Computed values

r²SCAN run on InGaZnO4 in the amorphous state, O atom (bonded to 1 In, 2 Ga and 1 Zn; to 1 In and 2 Ga without the defect; 3.45 Å from the defect) at an O vacancy (charge +2; the missing O was bonded to 2 In and 2 Zn; nearest metals Zn at 2.1 Å, In at 2.3 Å, In at 2.4 Å, Zn at 2.6 Å and Ga at 3.2 Å) (remark: not checked against measurements; a learned potential made the glass; without the cell's charged background, about 0.2 eV higher per unit of positive charge; with the core hole its sign may differ) finished: initial-state O 1s core-level shift (CLS) from the mean O binding energy in the defect-free film = 0.48 eV, initial-state O 1s core-level binding energy shift relative to the same atom in the defect-free structure = 0.64 eV